Within PET-MAD-S 1.6 (machine-learned potential), a neutral Te-on-Se antisite defect (3-fold site) in SnGe3Se2Te2 (#6) (32-atom cell, from the pure elements) is found to have an E_form of 0.4 eV.

Within PBEsol, a neutral In-site vacancy (site 5 of 6) in AlIn6PAs6 (#1) (28-atom cell, from the pure elements) is found to have an E_form of 3.3 eV.

A neutral O interstitial in RhF3 (#167) (32-atom cell, Rh-rich) was studied in PBEsol, where its E_form equals 2.0 eV.

Within r2SCAN, a neutral Ti-site vacancy in A15 IrTi3 (32-atom cell, Ir-rich) is found to have an E_form of 1.5 eV.

Within LDA, a neutral Al-site vacancy (next to 8 Al, 2 Nb and 2 Ti) in Al6NbTi (#12) (24-atom cell, from the pure elements) is found to have an E_form of 2.6 eV.

Within MACE-MPA-0+D3(BJ) (machine-learned potential), a neutral H interstitial in Hf3S4Se2 (#164) (36-atom cell, from the pure elements) is found to have an E_form of 0.4 eV.

Within MACE-MPA-0 (machine-learned potential), a neutral H interstitial in B1 ZnO (32-atom cell, Zn-rich) is found to have an E_form of 1.4 eV.

Within SevenNet-l3i5 (machine-learned potential), a neutral Ta-site vacancy (site 1 of 4) in Ta3CN2 (#25) (24-atom cell, from the pure elements) is found to have an E_form of 3.6 eV.

Within PBE, a neutral S vacancy in 2H-MoS2 (P63/mmc) (24-atom cell, S-rich) (remark: doubtful: it includes the strain energy of another functional's geometry) is found to have an E_form of 2.8 eV.

Within PET-OMAD-S+D3(BJ) (machine-learned potential), a neutral Cu interstitial in Mg3Se2Te (#164) (54-atom cell, from the pure elements) is found to have an E_form of 0.7 eV.

Within PBEsol, a neutral B-site vacancy (site 3 of 3) in GaB5As6 (#25) (24-atom cell, from the pure elements) is found to have an E_form of 2.0 eV.

A neutral Te-site vacancy (next to 3 Hg and 1 Mg) in Hg3Cd2MgTe6 (#156) (36-atom cell, from the pure elements) was studied in LDA (remark: doubtful: it includes the strain energy of another functional's geometry), where its E_form equals 2.6 eV.